Simulation summary

HSE run on 4Hb-TaSe2 (space group P63/mmc), Ni substituting for Ta (site 2 of 2), 1 in 12 (remark: doubtful: the cells may be in different spin or electronic states, so their differences needn't come from the stated change) finished: average DOS within approximately ±0.4 eV of the Fermi level = 0.340 states/eV per atom, near-EF spin polarization = -9.02 %, total spin magnetic moment of the cell = 4.658 μ_B
HSE12s run on V₃Ru₅ (space group Pbam, no. 55) finished: average DOS within approximately ±0.4 eV of the Fermi level = 0.319 states/eV per atom
GGA-PBEsol run on BaIrGaO₆ (space group P312, no. 149), neutral H interstitial, 27 atoms/cell finished: average DOS within approximately ±0.4 eV of the Fermi level = 0.617 states/eV per atom
GGA-PBEsol run on BaAgBi (space group P6̄m2, no. 187), neutral Kr interstitial, 24 atoms/cell finished: average DOS within approximately ±0.4 eV of the Fermi level = 0.264 states/eV per atom